Computed values

Within LAK on r2SCAN geometries, a Zn atom (bonded to 4 O at 1.93 to 2.06 Å) in amorphous InGaZnO4 (defect-free, quenched sample 8) (remark: such values missed their lab check; a learned potential made the glass; the sign means little, as η is near 1) is found to have a quadrupole coupling C_Q of ⁶⁷Zn of 26.5 MHz.